Within r2SCAN+rVV10, Ge4Te3S (space group P2/c) is found to have a volumetric mass density of 5.70 g/cm³ and a cohesive energy of 3.40 eV/atom.
GaNiSm (space group Pnma, No. 62) was studied in r2SCAN, where its volumetric mass density equals 8.36 g/cm³, its decomposition energy (negative if stable) equals -16 meV/atom and its Fermi-level density of states equals 0.59 per eV per atom.
strontium zinc oxysulfide (SrZnOS) (space group P63mc, No. 186) was studied in r2SCAN, where its volumetric mass density equals 4.35 g/cm³, its decomposition energy (negative if stable) equals -3 meV/atom and its cohesive energy equals 4.32 eV/atom.
Ruddlesden-Popper Fe2Sr3O7 was studied in r2SCAN, where its volumetric mass density equals 5.49 g/cm³, its decomposition energy (negative if stable) equals 0 meV/atom, its cohesive energy equals 5.31 eV/atom and its Fermi-level density of states equals 0.12 per eV per atom.
Within r2SCAN, TiLi4S4 (space group I-42m, No. 121) is found to have a volumetric mass density of 1.83 g/cm³, a decomposition energy (negative if stable) of 36 meV/atom and a cohesive energy of 4.03 eV/atom.
Within r2SCAN, ThY4N5 (space group C2/m, No. 12) is found to have a volumetric mass density of 7.16 g/cm³, a decomposition energy (negative if stable) of 7 meV/atom, a cohesive energy of 6.55 eV/atom and a Fermi-level density of states of 0.16 per eV per atom.
Within r2SCAN+rVV10, Sr3Ca2Bi3 (space group P63/mcm) is found to have a volumetric mass density of 5.71 g/cm³, a decomposition energy (negative if stable) of 14 meV/atom, a cohesive energy of 3.30 eV/atom and a Fermi-level density of states of 0.03 per eV per atom.
Fe2B7 (space group Pbam, No. 55) was studied in r2SCAN, where its volumetric mass density equals 4.83 g/cm³, its decomposition energy (negative if stable) equals 15 meV/atom, its cohesive energy equals 5.95 eV/atom and its Fermi-level density of states equals 0.17 per eV per atom.
NbSn11Ba4O16 (space group Pm, No. 6) was studied in r2SCAN, where its volumetric mass density equals 5.87 g/cm³, its decomposition energy (negative if stable) equals 168 meV/atom and its cohesive energy equals 4.84 eV/atom.
Within LDA, beta-indium monoselenide (space group P63/mmc, No. 194) is found to have a volumetric mass density of 5.74 g/cm³ and a decomposition energy (negative if stable) of -20 meV/atom. Experiment gives it a density of 5.55 g/cm³ (hexagonal).
Within r2SCAN, α-germanium nitride is found to have a volumetric mass density of 5.24 g/cm³, a decomposition energy (negative if stable) of -155 meV/atom and a cohesive energy of 4.56 eV/atom. Experiment gives it a density of 5.25 g/cm³ (α).
HgP (space group R-3m, No. 166) was studied in rev-vdW-DF2, where its volumetric mass density equals 8.12 g/cm³.
AlIn32Sc15O72 (space group P3, No. 143) was studied in r2SCAN, where its volumetric mass density equals 6.20 g/cm³, its decomposition energy (negative if stable) equals 45 meV/atom and its cohesive energy equals 5.34 eV/atom.
Within r2SCAN+D4, SiSeS (space group P21/c, No. 14) is found to have a volumetric mass density of 3.09 g/cm³ and a decomposition energy (negative if stable) of 2 meV/atom. In the lab, SiSeS (phase not stated) shows a density of 2.63 g/cm³ (orthorhombic, shock-synthesised).
Within r2SCAN, Al7La2 (space group C2/m, No. 12) is found to have a volumetric mass density of 4.05 g/cm³, a decomposition energy (negative if stable) of 47 meV/atom, a cohesive energy of 4.05 eV/atom and a Fermi-level density of states of 0.25 per eV per atom.
Cr2Hf2C3 (space group C2/m, No. 12) was studied in PBEsol, where its volumetric mass density equals 10.39 g/cm³, its decomposition energy (negative if stable) equals 41 meV/atom and its Fermi-level density of states equals 0.63 per eV per atom.
Within r2SCAN+rVV10, ZnCdMg2S4 (space group I-42m, No. 121) is found to have a volumetric mass density of 3.31 g/cm³, a decomposition energy (negative if stable) of 36 meV/atom and a cohesive energy of 3.62 eV/atom.
Within r2SCAN, Ce5Si3 (space group I4/mcm, No. 140) is found to have a volumetric mass density of 6.52 g/cm³, a decomposition energy (negative if stable) of -23 meV/atom, a cohesive energy of 4.87 eV/atom and a Fermi-level density of states of 1.16 per eV per atom. When it is measured, the density is 6.079 g/cm³ (X-ray).
C1b SnPtMn was studied in r2SCAN, where its volumetric mass density equals 10.23 g/cm³, its decomposition energy (negative if stable) equals -18 meV/atom, its cohesive energy equals 4.59 eV/atom and its Fermi-level density of states equals 0.56 per eV per atom.
Within vdW-DF3-opt2, Ba2Ga (space group I4/mmm) is found to have a volumetric mass density of 4.65 g/cm³, a decomposition energy (negative if stable) of 0 meV/atom and a Fermi-level density of states of 0.67 per eV per atom.
Within rev-vdW-DF2, orthorhombic GeS (space group Pnma) is found to have a volumetric mass density of 4.16 g/cm³ and a decomposition energy (negative if stable) of -82 meV/atom. In experiments on GeS (Pnma), the density is 4.24 g/cm³ (single crystal, 298 K).
Within r2SCAN, V6ZrBiSr4O22 (space group P1, No. 1) is found to have a volumetric mass density of 4.52 g/cm³, a decomposition energy (negative if stable) of 28 meV/atom and a cohesive energy of 5.98 eV/atom.
Within r2SCAN, Mo7Ti (space group P4/mmm, No. 123) is found to have a volumetric mass density of 9.57 g/cm³, a decomposition energy (negative if stable) of 5 meV/atom, a cohesive energy of 5.60 eV/atom and a Fermi-level density of states of 0.49 per eV per atom.
Within r2SCAN, Fe5Ni4 (space group I4/mmm) is found to have a volumetric mass density of 8.43 g/cm³, a decomposition energy (negative if stable) of 9 meV/atom, a cohesive energy of 4.75 eV/atom and a Fermi-level density of states of 0.64 per eV per atom.